First-principles data

Calculations on a sheet of WMoS2Te2 in Pm (1 layer) with r2SCAN+D3(BJ) yield a calculated minimum direct energy gap of 1.569 eV.